First-principles data

4H-silicon carbide (No. 186), Zn in an interstitial position, direction-averaged, 4H stacking, uncharged defect by HSE06 (partly with r²SCAN force constants) + T-matrix and Boltzmann transport (remark: the same calculation in r2SCAN missed its lab check; from a small supercell, whose images affect the defect strongly) => concentration of defects at which the phonon thermal conductivity at 300 K falls by 10% 2.2e+18 per cm³, concentration of defects at which the phonon thermal conductivity at 300 K falls by 50% 3.8e+19 per cm³
β-Ga2O3 (C2/m), K on Ga's site, octahedral Ga site, charge -2, no free-carrier scattering, averaged over directions by HSE06 (partly with r²SCAN force constants) + T-matrix and Boltzmann transport (remark: the same calculation in r2SCAN missed its lab check on dopants that give free carriers; the defect's scattering is probably a little low) => concentration of defects at which the phonon thermal conductivity at 300 K falls by 10% 4.1e+19 per cm³, concentration of defects at which the phonon thermal conductivity at 300 K falls by 50% 7.2e+20 per cm³
zinc-blende Ge0.5Si0.5 (No. 216), Ag-for-Ge substitution, ordered model, q = -1, without phonon-carrier scattering by r²SCAN + T-matrix and Boltzmann transport (remark: this method missed its lab check on dopants that give free carriers; rough, as its electronic state depends on the k-points; the real, disordered material conducts heat much less well; sensitive to a small gap between the defect's levels) => concentration of defects at which the phonon thermal conductivity at 300 K falls by 10% 5.9e+17 per cm³, concentration of defects at which the phonon thermal conductivity at 300 K falls by 50% 1.5e+19 per cm³
magnesium oxide, Pb-for-Mg substitution, q = +2, no scattering by free electrons or holes by r²SCAN + T-matrix and Boltzmann transport (remark: this method missed its lab check on dopants that give free carriers; the defect's scattering is probably a little low) => concentration of defects at which the phonon thermal conductivity at 300 K falls by 10% 1.4e+19 per cm³, concentration of defects at which the phonon thermal conductivity at 300 K falls by 50% 2e+20 per cm³
indium gallium zinc oxide (No. 160), Ag-for-In substitution, charge-neutral defect with 2 unpaired electrons, ordered configuration, averaged over crystal directions by HSE06 (partly with r²SCAN force constants) + T-matrix and Boltzmann transport (remark: the same calculation in r2SCAN missed its lab check; leaves out scattering by the defect's spin or reorientation; the change in the bonds probably reaches beyond the atoms calculated; the real, disordered material conducts heat much less well) => concentration of defects at which the phonon thermal conductivity at 300 K falls by 10% 2.2e+20 per cm³
wurtzite GaN (P63mc), interstitial Fe, charge +1, 3 unpaired electrons, no free-carrier scattering, averaged over directions by r²SCAN + T-matrix and Boltzmann transport (remark: this method missed its lab check on dopants that give free carriers; the defect's scattering is probably a little low; leaves out scattering by the defect's spin or reorientation) => concentration of defects at which the phonon thermal conductivity at 300 K falls by 10% 4.8e+18 per cm³, concentration of defects at which the phonon thermal conductivity at 300 K falls by 50% 6.7e+19 per cm³
rutile tin dioxide, Al-for-Sn substitution, uncharged defect with 1 unpaired spin, mean over directions by PBEsol (partly with r²SCAN force constants) + T-matrix and Boltzmann transport (remark: the same calculation in r2SCAN missed its lab check; leaves out scattering by the defect's spin or reorientation; sensitive to a small gap between the defect's levels) => concentration of defects at which the phonon thermal conductivity at 300 K falls by 10% 2.3e+19 per cm³, concentration of defects at which the phonon thermal conductivity at 300 K falls by 50% 3e+20 per cm³
germanium, substitutional Nb atom, relaxed off-site Nb, interstitial–vacancy-like configuration, defect charge +1, excluding scattering by free electrons and holes by PBEsol (partly with r²SCAN force constants) + T-matrix and Boltzmann transport (remark: the same calculation in r2SCAN missed its lab check on dopants that give free carriers; rough, as its electronic state depends on the k-points; the host's gap nearly or wholly closes in this functional; rough, as an atom is too loosely held to be harmonic; the force constants are rough; sensitive to a small gap between the defect's levels) => concentration of defects at which the phonon thermal conductivity at 300 K falls by 10% 2.4e+18 per cm³, concentration of defects at which the phonon thermal conductivity at 300 K falls by 50% 4.4e+19 per cm³
c-indium(III) oxide, B-for-In substitution, C2-symmetry In site, charge +3, N↑ − N↓ = 1, off-centre B, free carriers not scattering phonons by HSE06 (partly with r²SCAN force constants) + T-matrix and Boltzmann transport (remark: the same calculation in r2SCAN missed its lab check on dopants that give free carriers; the defect's scattering is probably a little low; leaves out scattering by the defect's spin or reorientation) => concentration of defects at which the phonon thermal conductivity at 300 K falls by 10% 2.3e+19 per cm³, concentration of defects at which the phonon thermal conductivity at 300 K falls by 50% 4.4e+20 per cm³
beta-Si3N4 (P63/m), Bi on Si's site, charge -1, Bi relaxed off the site, like an interstitial beside a vacancy, no free-carrier scattering, averaged over directions by r²SCAN + T-matrix and Boltzmann transport (remark: this method missed its lab check on dopants that give free carriers; the defect's scattering is probably a little low; this method makes the pure crystal's conductivity far too high; a defect's relative effect may be much too large) => concentration of defects at which the phonon thermal conductivity at 300 K falls by 10% 1.4e+18 per cm³, concentration of defects at which the phonon thermal conductivity at 300 K falls by 50% 2.4e+19 per cm³
sapphire (aluminum oxide), P in an interstitial position, charge state -1, free-carrier scattering neglected, directionally averaged by PBEsol (partly with r²SCAN force constants) + T-matrix and Boltzmann transport (remark: the same calculation in r2SCAN missed its lab check on dopants that give free carriers; the defect's scattering is probably a little low) => concentration of defects at which the phonon thermal conductivity at 300 K falls by 10% 1.5e+19 per cm³, concentration of defects at which the phonon thermal conductivity at 300 K falls by 50% 2.2e+20 per cm³
aluminum nitride, Cr in an interstitial position, defects with charge +3 and 3 unpaired electrons, no phonon scattering by free carriers, mean over crystal directions by HSE06 (partly with r²SCAN force constants) + T-matrix and Boltzmann transport (remark: the same calculation in r2SCAN missed its lab check on dopants that give free carriers; the defect's scattering is probably a little low; leaves out scattering by the defect's spin or reorientation) => concentration of defects at which the phonon thermal conductivity at 300 K falls by 10% 4.6e+18 per cm³, concentration of defects at which the phonon thermal conductivity at 300 K falls by 50% 6.2e+19 per cm³